LiNiPtSb in P4/nmm was studied in PBEsol, where its formation energy from the elements equals -0.40 eV/atom.